Calculated properties

We ran DFT (r2SCAN) on Y3As2Te (C2/m) and found that its formation energy per atom is -1.78 eV/atom.